First-principles data

| formula | case | functional | remark | Ti 2p3/2 binding energy (referenced to the vacuum level of the adsorbate-free surface, calibrated to one measured line) [eV] |
|---|---|---|---|---|
| hydroxylated anatase TiO2(001) at a terminal OH coverage of 4.7 nm⁻² | surface Ti atom (bonded to 5 O, and to N of the adsorbate; 1.6 Å below the adsorbate-free surface's top heavy atom) beside intact adsorbed NH3, adsorbate coverage of 0.78 per nm² | r2SCAN ΔSCF on r2SCAN+rVV10 geometries | the real surface's full reconstruction is left out; its calibration, in a metal, may not carry over; at best metastable, as a reacted form is lower; less sure for a transition metal in a compound | 463.44 |